Simulation summary

| crystal | symmetry | case | method | remark | result |
|---|---|---|---|---|---|
| orthorhombic HfO2 | #29 | oxygen divacancy (V_O–V_O), ground-state configuration in each charge state | r²SCAN | not checked against measurements | relaxation volume of the defect with charge 0 -4.3 Å³; slope of the defect formation energy versus biaxial strain in the (001) plane (tensile positive) for charge state 0 21 meV/%; strain derivative of the defect formation energy under uniaxial tension along [100], charge state 0 7 meV/% |
| gas-phase electron-impact dissociative ionization GaHF2 + e⁻ → H⁺ + GaF2 + 2e⁻ | - | - | CCSD(T)//ωB97X-D3(BJ) | not checked against measurements | thermodynamic threshold (T = 0 K) 17.06 eV |
| aqueous cleavage of the Si-Si bond of SiH(OH)-SiH2 in the ring SiH(OH)(SiH2)4 (a cluster model of amorphous silicon) by OH⁻ | - | 1 M etchant, +3 explicit H2O, direct reaction, no adduct formed | PBE0-D3(BJ)/SMD//B3LYP-D4 | this method missed its lab check | reactant-complex free energy at 25 °C, referenced to the free reactants -15.7 kJ mol⁻¹; ΔG(TS1) vs. separated reactants (Si-O forms, Si-Si breaks, H transfer, 25 °C) 62.3 kJ mol⁻¹; relative free energy of the post-cleavage intermediate carrying a new group on its center (25 °C, sum of isolated reactants set to zero) -21.9 kJ mol⁻¹; Gibbs free energy of the second transition state (H transfer) relative to the separated reactants at 25 °C -14.0 kJ mol⁻¹; Gibbs free energy of the product complex relative to the separated reactants at 25 °C -91.5 kJ mol⁻¹ |
| clean α-Al2O3(0001) surface | - | ordered monolayer of the amine C10H6F17N (R-NH2 → RNH2*, R = 1H,1H,2H,2H-perfluorodecyl), molecular coverage 3.41 nm⁻², 2 per periodic cell | rev-vdW-DF2 | this kind of calculation missed its lab check; such changes were mostly too negative | Φ_coated − Φ_uncoated (step in E_vac at zero band bending) -1.09 eV |